Simulation summary

## Ag2ZnBr3Cl [Pmn21]
r2SCAN, static, by perturbation theory results
static d for like polarisations in the best direction: 1.06 pm/V
powder's static d: 0.71 pm/V

## HgRb6S4 [P6_3mc]
r2SCAN, static, by perturbation theory results
static d for like polarisations in the best direction: 2.38 pm/V
powder's static d: 0.97 pm/V